Calculated properties

1. monoclinic Se3Br2 (C2/m, no. 12): HSE06 hybrid DFT calculated band gap 2.16 eV
2. MoMn2FeB4 (Pm): r2SCAN meta-GGA calculated band gap 0.00 eV
3. cubic Ir2CuSn (Fm-3m, no. 225): DFT (PBE) calculated band gap 0.00 eV
4. cubic lithium bismuthide: HSE06 hybrid DFT calculated band gap 0.81 eV; vs experiment: band gap 0.7 eV (thermal gap)
5. tetragonal LaZrAs (I4/mmm, no. 139), NSP calculation: r2SCAN meta-GGA calculated band gap 0.00 eV
6. orthorhombic LiTi2F6 (F222, no. 22): r2SCAN+U calculated band gap 1.23 eV
7. orthorhombic Cd2ZnAsI3 (Amm2, no. 38): HSE06 hybrid DFT calculated band gap 2.04 eV
8. orthorhombic Li3ZnInSi2 (Pmm2, no. 25): r2SCAN+rVV10 calculated band gap 0.06 eV
9. tetragonal Na4AsI (I41/amd, no. 141): HSE06 hybrid DFT calculated band gap 1.32 eV
10. trigonal Y2CuSe3Br (P3m1, no. 156): HSE06 hybrid DFT calculated band gap 1.35 eV
11. triclinic NaTbCl4 (P-1, no. 2): HSE06 hybrid DFT (remark: 4f levels left out) calculated band gap 5.85 eV
12. hexagonal tungsten diselenide (WSe2) (P63/mmc, no. 194): HSE06 hybrid DFT calculated band gap 1.69 eV; vs experiment: WSe2 (2H, P63/mmc): band gap 1.2 eV (bulk, indirect)
13. monoclinic Ag2PbCdS4 (Pc, no. 7): HSE06 hybrid DFT calculated band gap 0.60 eV
14. VTcB2 (I41md): r2SCAN meta-GGA calculated band gap 0.00 eV
15. Na5PuO6 (C2/m): r2SCAN meta-GGA calculated band gap 2.16 eV
16. rhombohedral Li2MgPt3O8 (R-3m, no. 166): r2SCAN meta-GGA calculated band gap 1.74 eV